Computed values

Cs2ThBr6 in P-3m1 | r²SCAN+rVV10 | electron effective mass along c: 36 m_0